Simulation summary

Sr₄BiSbO (I4mm, tetragonal), T = 300 K by r2SCAN+rVV10 → 3rd-order/2nd-order force ratio in percent for thermal displacements with classical statistics 17, percentage share of four-phonon interactions in the scattering of heat-conducting phonons 11, 100 × κ_C/(κ_P + κ_C) 5
RuP₂O₇ (P1̄, triclinic) by r2SCAN meta-GGA → average Ru vibrational frequency ω_av 267 1/cm, average P vibrational frequency ω_av 626 1/cm, average O vibrational frequency ω_av 531 1/cm